DFT results

With r2SCAN + Boltzmann transport with a constant mean free path, we obtain for the Sr-Pd-Bi compound SrPd2Bi2 [P21/m] (r²SCAN geometry, b < a < c setting) (remark: not checked against measurements; without dispersion, so weakly bound layers or chains may lie too far apart) an orbital contribution to the transverse MR ratio (3-axis avg., B·λ = 100 T·nm) of 3.3 %, an orbital contribution to the transverse MR ratio (3-axis avg., B·λ = 1000 T·nm) of 62 %, an ordinary (orbital) longitudinal magnetoresistance averaged over three axes at a field–mean-free-path product of 100 T nm of 1.7 % and an ordinary (orbital) longitudinal magnetoresistance averaged over three axes at a field–mean-free-path product of 1000 T nm of 23 %.